First-principles data

the aqueous cleavage of the Ge-O bond of GeF3-OGe(OH)3 (a cluster model of GeO2) by HF (3 further explicit waters, etchant at 1 mol/L, associative path) was studied in LC-ωPBE-D3(BJ)/SMD//B3LYP-D4 (remark: this method missed its lab check; the change with temperature is unreliable), where its log₁₀(k_TST/s⁻¹) per bond (80 °C, [etchant] = 1 M) equals 8.1.
H₃PO₄-induced splitting of GaCl₂(H₂O)-NH₂ (GaN model cluster) at its Ga–N bond under aqueous conditions (3 added explicit waters, c(etchant) = 1 mol/L, via initial addition of the new group to the metal) was studied in ωB97M-V/C-PCM//B3LYP-D4 (remark: this method missed its lab check; the change with temperature is unreliable; the metal has fewer neighbors than in many solids, so may react far more easily than its film; the metal may hold too few waters; ωB97M-V's barriers on metals are below measured ones), where its log₁₀(k_TST/s⁻¹) per bond (80 °C, [etchant] = 1 M) equals 3.9 and its log₁₀(k_TST/s⁻¹) per bond (160 °C, [etchant] = 1 M) equals 3.8.
Within ωB97M-V/C-PCM//B3LYP-D4, the aqueous cleavage of the Ga-O bond of Ga(OH)2(H2O)-OSi(OH)3 (a cluster model of a silicate of Ga) by acid hydrolysis with H3O⁺ (3 extra explicit H2O, [etchant] = 1 M, hydrolysis pathway) (remark: this method missed its lab check; the change with temperature is unreliable; the metal has fewer neighbors than in many solids, so may react far more easily than its film; the metal may hold too few waters; ωB97M-V's barriers on metals are below measured ones; forms with a further bridge, which can be much lower, were left out) is found to have a log₁₀(k_TST/s⁻¹) per bond (80 °C, [etchant] = 1 M) of 8.6 and a log₁₀(k_TST/s⁻¹) per bond (160 °C, [etchant] = 1 M) of 7.1.
the aqueous oxidation of the Si-H bond of Si-H on the dimer of a nine-atom cage cut from Si(100) and capped with H (a cluster model of silicon) by peracetic acid (3 additional explicit water molecules, 1 M etchant, single-step oxidation) was studied in r2SCAN-D4/SMD//B3LYP-D4 (remark: this method missed its lab check; the change with temperature is unreliable; B3LYP-D4 and ωB97M-V disagree, so the saddle may be misplaced), where its log₁₀(k_TST/s⁻¹) per bond (80 °C, [etchant] = 1 M) equals 0.9.
the aqueous-phase oxidation of SiH₂(GeH₃)-GeH₃ (a cluster representing SiGe) at the Si-Ge bond by the ClO⁻ ion (stepwise oxidation mechanism, 3 additional explicit waters, etchant concentration 1 mol/L) was studied in LC-ωPBE-D3(BJ)/SMD//B3LYP-D4 (remark: this method missed its lab check; the change with temperature is unreliable; ωB97M-V's barriers for Ge and SiGe are far above those from measured etch rates), where its log₁₀(k_TST/s⁻¹) per bond (80 °C, [etchant] = 1 M) equals -1.2.
Si–N bond cleavage in the silicon oxynitride cluster model Si(OSiH₃)₃-NHSiH₃ by F⁻ in aqueous solution (associative pathway, 3 additional explicit waters, etchant concentration 1 mol/L) was studied in r2SCAN-D4/SMD//B3LYP-D4 (remark: this method missed its lab check; the change with temperature is unreliable; ωB97M-V's Si-N barriers are far below those from measured etch rates), where its log₁₀(k_TST/s⁻¹) per bond (80 °C, [etchant] = 1 M) equals 0.4.
Si-O hydrolysis aided by F⁻ (aqueous, SiO₂ modeled as the cluster Si(OH)₃-OSiH₃) (associative pathway, 3 additional explicit waters, etchant concentration 1 mol/L) was studied in r2SCAN-D4/SMD//B3LYP-D4 (remark: this method missed its lab check; the change with temperature is unreliable), where its log₁₀(k_TST/s⁻¹) per bond (80 °C, [etchant] = 1 M) equals 1.6.
Within r2SCAN-D4/SMD//B3LYP-D4, the oxidation of the germanium model compound GeH₂(GeH₃)–GeH₃ at its Ge–Ge bond by the HO₂⁻ anion in water (3 additional explicit water molecules, 1 M etchant, single-step oxidation) (remark: this method missed its lab check; the change with temperature is unreliable; ωB97M-V's barriers for Ge and SiGe are far above those from measured etch rates) is found to have a log₁₀(k_TST/s⁻¹) per bond (80 °C, [etchant] = 1 M) of -0.4.
the SiF-Si + HF₂⁻ reaction in water (Si–Si cleavage, (111)-like corner of the H-capped Si10 cage) (associative pathway, 3 additional explicit waters, etchant concentration 1 mol/L) was studied in PBE0-D3(BJ)/SMD//B3LYP-D4 (remark: this method missed its lab check; the change with temperature is unreliable), where its log₁₀(k_TST/s⁻¹) per bond (80 °C, [etchant] = 1 M) equals -1.9.
the aqueous cleavage of the Ge-H bond of GeH(GeH3)2-H (a cluster model of germanium) by water (3 further explicit waters, in pure water, direct path with no adduct) was studied in r2SCAN-D4/SMD//B3LYP-D4 (remark: this method missed its lab check; the change with temperature is unreliable; ωB97M-V's barriers for Ge and SiGe are far above those from measured etch rates), where its lg(k/s⁻¹) per bond from Eyring theory in pure H2O at 80 °C equals -13.3 and its lg(k/s⁻¹) per bond from Eyring theory in pure H2O at 160 °C equals -10.1.
Within ωB97M-V/C-PCM//B3LYP-D4, the aqueous cleavage of the Y-O bond of Y(OH)2(H2O)-OY(OH)2(H2O) (a cluster model of Y2O3) by water (3 further explicit waters, in pure water, hydrolysis) (remark: this method missed its lab check; the change with temperature is unreliable; rough, as its top isn't a saddle; the metal has fewer neighbors than in many solids, so may react far more easily than its film; the metal may hold too few waters; ωB97M-V's barriers on metals are below measured ones; forms with a further bridge, which can be much lower, were left out) is found to have a lg(k/s⁻¹) per bond from Eyring theory in pure H2O at 80 °C of 6.3 and a lg(k/s⁻¹) per bond from Eyring theory in pure H2O at 160 °C of 7.5.
Within r2SCAN-D4/SMD//B3LYP-D4, the aqueous-phase oxidation of SiF₃-GeH₃ (a cluster representing SiGe) at the Si-Ge bond by the HO₂⁻ ion (stepwise oxidation mechanism, 3 additional explicit waters, etchant concentration 1 mol/L) (remark: this method missed its lab check; the change with temperature is unreliable; ωB97M-V's barriers for Ge and SiGe are far above those from measured etch rates) is found to have a log₁₀(k_TST/s⁻¹) per bond (80 °C, [etchant] = 1 M) of 8.9.
the splitting of the Si–Cl bond in Si(SiH₃)₃–Cl (a cluster mimicking Si after halogen-based etching) by molecular water under aqueous conditions (associative pathway in pure water, 3 extra explicit H2O) was studied in ωB97M-V/C-PCM//B3LYP-D4 (remark: this method missed its lab check; the change with temperature is unreliable), where its lg(k/s⁻¹) per bond from Eyring theory in pure H2O at 80 °C equals 7.3 and its lg(k/s⁻¹) per bond from Eyring theory in pure H2O at 160 °C equals 6.9.
the aqueous cleavage of the Si-O bond of SiH-O at a corner of the cage Si4O6, whose other corners bear H (a cluster model of hydrogen silsesquioxane) by HF with H3O⁺ (extra explicit H2O: 3, etchant: 1 mol/L, preassociated, mechanism: associative) was studied in PBE0-D3(BJ)/SMD//B3LYP-D4 (remark: this method missed its lab check; the change with temperature is unreliable), where its per-bond log10 TST rate (rate in s⁻¹) for 1 M preassociated etchant at T = 80 °C equals 4.5.
Within DLPNO-CCSD(T)/CBS//B3LYP-D4 plus ωB97M-V/SMD solvation, the aqueous cleavage of the Si-P bond of SiH2(OH)-PH2 (a cluster model of phosphorus-doped silicon) by OH⁻ (associative pathway, 3 additional explicit waters, etchant concentration 1 mol/L) (remark: this method missed its lab check; the change with temperature is unreliable) is found to have a log₁₀(k_TST/s⁻¹) per bond (80 °C, [etchant] = 1 M) of 3.0.
the aqueous cleavage of the Ge-N bond of Ge(OH)3-NHGe(OH)3 (a cluster model of the oxidised surface of a nitride of Ge) by HF with H3O⁺ (3 further explicit waters, etchant at 1 mol/L, its parts already together, associative path) was studied in r2SCAN-D4/SMD//B3LYP-D4 (remark: this method missed its lab check; the change with temperature is unreliable), where its per-bond log10 TST rate (rate in s⁻¹) for 1 M preassociated etchant at T = 80 °C equals 8.0.
the SiF₃-OSi(OH)₃ + HF₂⁻ + NH₄⁺ reaction (aqueous, Si-O cleavage, SiO₂ cluster model) (extra explicit H2O: 3, etchant: 1 mol/L, preassociated, mechanism: associative) was studied in LC-ωPBE-D3(BJ)/SMD//B3LYP-D4 (remark: this method missed its lab check; the change with temperature is unreliable), where its per-bond log10 TST rate (rate in s⁻¹) for 1 M preassociated etchant at T = 80 °C equals 8.3.
Within PBE0-D3(BJ)/SMD//B3LYP-D4, H₂SO₄-induced splitting of Si(OSiH₃)₃-OH (SiO₂ model cluster) at its Si–O bond under aqueous conditions (extra explicit H2O: 3, etchant: 1 mol/L, preassociated, mechanism: associative) (remark: this method missed its lab check; the change with temperature is unreliable) is found to have a per-bond log10 TST rate (rate in s⁻¹) for 1 M preassociated etchant at T = 80 °C of -0.7 and a per-bond log10 TST rate (rate in s⁻¹) for 1 M preassociated etchant at T = 160 °C of -0.1.
Within PBE0-D3(BJ)/SMD//B3LYP-D4, the aqueous cleavage of the Si-O bond of SiH-O at a corner of the cage Si4O6, whose other corners bear H (a cluster model of hydrogen silsesquioxane) by water (associative pathway in pure water, 3 extra explicit H2O) (remark: this method missed its lab check; the change with temperature is unreliable) is found to have a lg(k/s⁻¹) per bond from Eyring theory in pure H2O at 80 °C of 4.6 and a lg(k/s⁻¹) per bond from Eyring theory in pure H2O at 160 °C of 4.6.
Within DLPNO-CCSD(T)/CBS//B3LYP-D4 plus ωB97M-V/SMD solvation, the aqueous-phase oxidation of GeH₂(SiH₃)-SiH₃ (a cluster representing SiGe) at the Ge-Si bond by the HO₂⁻ ion (stepwise oxidation mechanism, 2 additional explicit waters, etchant concentration 1 mol/L) (remark: this method missed its lab check; the change with temperature is unreliable; ωB97M-V's barriers for Ge and SiGe are far above those from measured etch rates) is found to have a log₁₀(k_TST/s⁻¹) per bond (80 °C, [etchant] = 1 M) of 5.6.
the aqueous reaction Ti(OH)₃-NHTi(OH)₃ + F⁻ (Ti–N cleavage, cluster model of an oxidized Ti nitride surface) (3 added explicit waters, c(etchant) = 1 mol/L, via initial addition of the new group to the metal) was studied in LC-ωPBE-D3(BJ)/SMD//B3LYP-D4 (remark: this method missed its lab check; the change with temperature is unreliable; the metal has fewer neighbors than in many solids, so may react far more easily than its film; the metal may hold too few waters; ωB97M-V's barriers on metals are below measured ones; forms with a further bridge, which can be much lower, were left out), where its log₁₀(k_TST/s⁻¹) per bond (80 °C, [etchant] = 1 M) equals 9.1.
aqueous Si-O scission with HF₂⁻ as the etching species (Si(OSiH₃)(OH)₂-OSiH₃ cluster for SiO₂) (associative pathway, 3 additional explicit waters, etchant concentration 1 mol/L) was studied in r2SCAN-D4/SMD//B3LYP-D4 (remark: this method missed its lab check; the change with temperature is unreliable), where its log₁₀(k_TST/s⁻¹) per bond (80 °C, [etchant] = 1 M) equals 5.6.
Within r2SCAN-D4/SMD//B3LYP-D4, Si–N bond cleavage by F⁻ in the silicon nitride cluster model Si(OH)₃-NHSiH₃ in aqueous solution (no further explicit waters, etchant at 1 mol/L, associative path) (remark: this method missed its lab check; the change with temperature is unreliable; with so few waters the separated reactants lie too high, so the etchant seems too reactive; ωB97M-V's Si-N barriers are far below those from measured etch rates) is found to have a log₁₀(k_TST/s⁻¹) per bond (80 °C, [etchant] = 1 M) of 2.4.
Zn–O cleavage by H₃PO₄(aq) in Zn(OH)(H₂O)₂–OZn(OH)(H₂O)₂ (In, Ga, Zn or Sn oxide model cluster, e.g. for IGZO or ITO) (3 added explicit waters, c(etchant) = 1 mol/L, via initial addition of the new group to the metal) was studied in r2SCAN-D4/SMD//B3LYP-D4 (remark: this method missed its lab check; the change with temperature is unreliable; the metal has fewer neighbors than in many solids, so may react far more easily than its film; the metal may hold too few waters; ωB97M-V's barriers on metals are below measured ones; forms with a further bridge, which can be much lower, were left out), where its log₁₀(k_TST/s⁻¹) per bond (80 °C, [etchant] = 1 M) equals 8.9 and its log₁₀(k_TST/s⁻¹) per bond (160 °C, [etchant] = 1 M) equals 9.7.
F⁻-mediated splitting of Si(GeH₃)(OH)₂-GeH₃ (SiGe model cluster) at its Si–Ge bond under aqueous conditions (associative pathway, 3 additional explicit waters, etchant concentration 1 mol/L) was studied in LC-ωPBE-D3(BJ)/SMD//B3LYP-D4 (remark: this method missed its lab check; the change with temperature is unreliable; ωB97M-V's barriers for Ge and SiGe are far above those from measured etch rates), where its log₁₀(k_TST/s⁻¹) per bond (80 °C, [etchant] = 1 M) equals 3.8.
the aqueous cleavage of the Si-N bond of Si(OPO(OH)2)(OH)2-NHSiH3 (a cluster model of nitride in phosphoric acid) by HF2⁻ (associative pathway, 3 additional explicit waters, etchant concentration 1 mol/L) was studied in r2SCAN-D4/SMD//B3LYP-D4 (remark: this method missed its lab check; the change with temperature is unreliable; ωB97M-V's Si-N barriers are far below those from measured etch rates), where its log₁₀(k_TST/s⁻¹) per bond (80 °C, [etchant] = 1 M) equals 8.7.
the aqueous cleavage of the Si-O bond of Si(CH2NH2)(OH)2-OSiH3 (a cluster model of a low-k film or a silane's monolayer) by water (helped by H3PO4) (3 further explicit waters, etchant at 1 mol/L, associative path) was studied in r2SCAN-D4/SMD//B3LYP-D4 (remark: this method missed its lab check; the change with temperature is unreliable), where its log₁₀(k_TST/s⁻¹) per bond (80 °C, [etchant] = 1 M) equals 5.4 and its log₁₀(k_TST/s⁻¹) per bond (160 °C, [etchant] = 1 M) equals 6.8.
Within ωB97M-V/C-PCM//B3LYP-D4, the H₃PO₄-assisted aqueous reaction Si(NH₂)₃-OSiH₃ + H2O (Si–O cleavage, Si oxynitride cluster model) (associative pathway, 3 additional explicit waters, etchant concentration 1 mol/L) (remark: this method missed its lab check; the change with temperature is unreliable; probably overstates the barrier, as another protonated group would leave first) is found to have a log₁₀(k_TST/s⁻¹) per bond (80 °C, [etchant] = 1 M) of -3.6 and a log₁₀(k_TST/s⁻¹) per bond (160 °C, [etchant] = 1 M) of -0.6.
Within r2SCAN-D4/SMD//B3LYP-D4, the aqueous cleavage of the Si-O bond of SiH2(SiH3)-OH (a cluster model of silicon) by F⁻ (3 further explicit waters, etchant at 1 mol/L, associative path) (remark: this method missed its lab check; the change with temperature is unreliable; rough, as its top isn't a saddle) is found to have a log₁₀(k_TST/s⁻¹) per bond (80 °C, [etchant] = 1 M) of 0.1.
Within ωB97M-V/C-PCM//B3LYP-D4, HF-mediated Si–O bond hydrolysis in Si(OH)F₂–OSiH₃ (SiO₂ cluster model) in water (associative pathway, 3 additional explicit waters, etchant concentration 1 mol/L) (remark: this method missed its lab check; the change with temperature is unreliable) is found to have a log₁₀(k_TST/s⁻¹) per bond (80 °C, [etchant] = 1 M) of 1.8.
the aqueous cleavage of the Ga-As bond of Ga(OH)2(H2O)-AsH2 (a cluster model of GaAs) by acid hydrolysis with H3O⁺ (1 further explicit water, etchant at 1 mol/L, hydrolysis) was studied in r2SCAN-D4/SMD//B3LYP-D4 (remark: this method missed its lab check; the change with temperature is unreliable; the metal has fewer neighbors than in many solids, so may react far more easily than its film; the metal may hold too few waters; with so few waters the separated reactants lie too high, so the etchant seems too reactive; ωB97M-V's barriers on metals are below measured ones), where its log₁₀(k_TST/s⁻¹) per bond (80 °C, [etchant] = 1 M) equals 3.9 and its log₁₀(k_TST/s⁻¹) per bond (160 °C, [etchant] = 1 M) equals 5.7.
Within ωB97M-V/C-PCM//B3LYP-D4, the aqueous oxidation of the Si-Si bond of Si(OH)3-SiH3 (a cluster model of silicon) by ClO⁻ (3 further explicit waters, etchant at 1 mol/L, one-step oxidation) (remark: this method missed its lab check; the change with temperature is unreliable) is found to have a log₁₀(k_TST/s⁻¹) per bond (80 °C, [etchant] = 1 M) of 6.1.